Simulation summary

Crystal  Case  Functional  Remark  log₁₀ of the uptake-rate ratio of Mo(110) to hydroxylated SiC at 250 °C  log₁₀ of the uptake-rate ratio of Mo(110) to hydroxylated SiC at 400 °C  log₁₀ of the uptake-rate ratio of Mo(110) to hydroxylated SiC at 550 °C
bare Mo(110) versus 4H-SiC(0001), with one OH on each top Si atom  initial uptake of MoO2Cl2 with no inhibitor, precursor at 10 Pa  transition-state theory on r²SCAN+rVV10 (no better than guessing on published processes)  this method missed its lab check on sticking probabilities; first steps on ideal surfaces, not a film's selectivity; this approach missed its lab check on selectivity; uptake on Mo(110) may be too high; uptake on hydroxylated SiC is rough  8.4  7.8  7.5